According to r2SCAN+U, rhombohedral CoMoF₆ [R-3] has a calculated density of 4.19 g/cm³ and a decomposition energy ΔEd (compound minus competing phases) of -26 meV/atom.